Calculated properties

* Sn<sub>2</sub>HfGeN<sub>4</sub> in Cm, no. 8: PBE (remark: doubtful: it includes the strain energy of another functional's geometry) formation energy referenced to the Ima2 phases of SnGeN<sub>2</sub> and SnHfN<sub>2</sub> 0.267 meV atom⁻¹